Simulation summary

Crystal  Space group  System  Theory  Remark  Result
non-crystalline MgSiO3  -  one Ar atom, at one cell's lowest site, centred 2.3 Å from the nearest atom of the undisturbed glass, closest contact Ar to O 2.86 Å  PBE0-D3(BJ) on r2SCAN+rVV10 geometries  not checked against measurements; a learned potential made the glass; bonds of the glass change  E_sol (vs. free gas, < 0 if bound) 0.22 eV
amorphous In-Ga-O with In:Ga = 2:1  -  O atom (bonded to 4 In; 3.74 Å from the defect) at interstitial H (charge -1; as a hydroxyl; nearest metals In at 2.5 Å, In at 2.6 Å, In at 2.7 Å, Ga at 2.8 Å and Ga at 3.1 Å)  LAK on r2SCAN geometries  such values missed their lab check; a learned potential made the glass; metals trap two of the electrons, and in HSE06 such forms are almost never as stable as charge +1; includes a lasting rearrangement of the glass  ¹⁷O C_Q 1.60 MHz
HfO2  Pca21  Si on Hf's site next to Ta on Hf's site, in its lowest form at each charge  HSE06  its two charges lie on unlike sites or axes; not checked against measurements  ε(+1/-1) − E_VBM at ΔV/V = -1.5% (hydrostatic) 4.885 eV; ε(+1/-1) − E_VBM at ΔV/V = +1.5% (hydrostatic) 4.783 eV; defect level E(+1/-1) − Ev, (001) biaxial strain of +2% 4.777 eV; thermodynamic transition level ε(+1/-1) relative to the valence band maximum, uniaxial stress along [100] giving -1% strain 4.804 eV; thermodynamic transition level ε(+1/-1) relative to the valence band maximum, uniaxial stress along [100] giving +1% strain 4.850 eV
amorphous 4:1:1 indium-gallium-zinc oxide  -  O atom (of those within 4 Å) whose 1s level changes most at an O vacancy (charge +2)  LAK with a full core hole on r2SCAN geometries  such values missed their lab check; a learned potential made the glass; some sites include a lasting rearrangement of the glass  ΔE_onset(O K-edge), defect minus pristine at the same atom, mean of 5 sites bonded to 3 In -0.18 eV; ΔE_onset(O K-edge), defect minus pristine at the same atom, mean of 6 sites bonded to 4 In -0.18 eV; per-atom defect-induced shift of the O K-edge onset, averaged over the 4 O sites coordinated by 1 In, 1 Ga and 1 Zn -0.33 eV; average shift in the center of gravity of the O K-edge absorption spectrum relative to the same atom without the defect (31 sites) -0.13 eV; shift in the centre of gravity of the O K-edge absorption with respect to the same atom in the absence of the defect, minimum across 31 sites -0.59 eV; defect-induced shift of the O K-edge XAS centroid for the same atom (highest of 31 sites) 0.73 eV
the aqueous cleavage of the Si-O bond of SiH(CH3)2-OSiH3 (a cluster model of a silylated oxide or low-k film) by H3PO4  -  3 further explicit waters, etchant at 1 mol/L, direct path with no adduct  PBE0-D3(BJ)/SMD//B3LYP-D4  this method missed its lab check  Gibbs free energy of the reactant complex relative to the separated reactants at 25 °C 20.2 kJ/mol; ΔG(separated reactants → TS, 25 °C) for concerted Si–O bond formation and cleavage with 2 H transfers 88.7 kJ/mol; Gibbs energy ΔG of the post-reactive complex relative to the reactants at infinite separation (25 °C) 14.5 kJ/mol
a-InGaZnO4 functionalized with OH at 6.9 groups/nm²  -  C atom (in C8H18N2W; bonded to N and 3 C; one of 2 alike) of the adsorbed product of the step O-H* + O-W(NtBu)2(NMe2)* → (O)2W(NtBu)2* + HNMe2 (earlier: W(NtBu)2(NMe2)2 binds at O-H and loses NMe2 as HNMe2), coverage 0.86 per nm²  r2SCAN ΔSCF on r2SCAN+rVV10 geometries  not checked against measurements; one small patch, and a learned potential made the glass; the surface is metastable, as it has a lower form; the product may have lower forms  core-level C 1s binding-energy shift (relative to C bonded to N and 3 C in gaseous W(NtBu)2(NMe2)2) -0.17 eV; initial-state part of the C 1s shift (relative to C bonded to N and 3 C in gaseous W(NtBu)2(NMe2)2) 0.56 eV; final-state (screening) part of the C 1s shift (relative to C bonded to N and 3 C in gaseous W(NtBu)2(NMe2)2) -0.73 eV
Pd diffusion along the coincidence interface of Ir(111) with O-terminated α-quartz SiO2(0001)  -  matched at 13:4 surface cells, rotated by 13.9°, SiO2 strained by -0.4% and -0.4%  RPBE  the same calculation in r2SCAN missed its lab check; an idealized interface  energy change on segregation from the lowest-energy site in bulk Ir (negative if energetically favourable) -0.96 eV
OH/H2O-terminated GaN(0001) (3:1, one adsorbate on each top Ga atom)  -  Mo atom (in F6Mo; bonded to 6 F, and to O of the surface) of reacted MoF6 (turned into F6MoO (with O from the slab, on Ga)), coverage 0.95 per nm²  r2SCAN ΔSCF on r2SCAN+rVV10 geometries  its lab check passed, but had no case like this; the slab has an unscreened polarization field; the surface is metastable, as it has a lower form; the slab's own field lowers the top's lines by roughly 0.2 eV against the substrate's; its calibration, in a metal, may not carry over; other products may be lower; less sure, as electrons probably drifted into a level that the hole pulls down; functionals disagree widely; less sure for a transition metal in a compound  binding energy Eb of the molybdenum 3d5/2 level with respect to the vacuum level of the surface without adsorbates (calibrated to one measured line) 239.31 eV
gas-phase protolysis Rh(EtCp)(chd) + N2H4 → Rh(NH2NH)(chd) + EtCpH  -  EtCpH: 1-ethylcyclopentadiene, chd: 1,3-cyclohexadiene  transition-state theory with Eckart tunneling on ωB97M-V//ωB97X-D3(BJ)  this method missed its lab check on rates  log10 of the bimolecular rate constant in cm³/(molecule·s) at 100 °C (high-pressure limit) -37.4; log10 of the bimolecular rate constant in cm³/(molecule·s) at 200 °C (high-pressure limit) -32.6; log10 of the bimolecular rate constant in cm³/(molecule·s) at 300 °C (high-pressure limit) -29.4; log10 of the bimolecular rate constant in cm³/(molecule·s) at 400 °C (high-pressure limit) -27.1
amorphous In-Ga-Zn oxide (In:Ga:Zn = 2:1:2)  -  Zn atom (bonded to 5 O; 3.06 Å from the defect) at interstitial H (charge -1; as H on metal; nearest metals Ga at 1.6 Å, Ga at 1.9 Å, Zn at 3.1 Å, In at 3.1 Å and Ga at 3.4 Å)  r2SCAN  such values missed their lab check; a learned potential made the glass; usually not the lowest form at this charge; includes a lasting rearrangement of the glass  ⁶⁷Zn quadrupolar coupling constant C_Q -27.7 MHz; quadrupolar asymmetry parameter ηQ 0.22
adsorbate-free Ru(0001)  -  gain peak (mostly the symmetric N-H stretch of NH2 bonded to two Ru) in the infrared difference spectrum (after less before, reacting groups only, field normal to the surface, 20 cm-1 line width) of the step N2H4 → NH2* + NH2* (N2H4 dissociates at its N-N bond), 1.0 nm² cell  r2SCAN+rVV10  not checked against measurements; the product may have lower forms  increase in infrared intensity per cell (equivalent single line of the same height) 1.3 km/mol
Ga dangling bond (backed by three N) with added NH2 near the interface of Al2O3 on Al0.25Ga0.75N(0001)  -  0.8 Å into the Al0.25Ga0.75N from interface 1, the Ga face, (0001), of Al0.25Ga0.75N against Al2O3  HISS  one site in one model; a lower structure may be missing; the passivant also bonds to other atoms; its depth differs with its charge; the same calculation in HSE06 missed its lab check  defect transition level (+2/0) above EV of Al0.25Ga0.75N 1.09 eV